{"compound": "clean (111) surface of copper in comparison with amorphous HfO2 bearing 6.7 OH per square nanometer", "system": "initial uptake of tetrakis(tert-butoxo)hafnium after the inhibitor bis(dimethylamino)dimethylsilane (100 Pa; a layer with a one-molecule gap in each cell wherever it stays), precursor at 10 Pa", "method": "transition-state theory on optB88-vdW//r²SCAN+rVV10 (no better than guessing on published processes)", "remark": "r2SCAN+rVV10 missed its lab check on sticking probabilities; first steps on ideal surfaces, not a film's selectivity; one patch of a glass that a learned potential made; this approach missed its lab check on selectivity; uptake on HfO2 is rough", "log10 of the uptake rate ratio of Cu(111) to HfO2 at 150 °C": -0.5}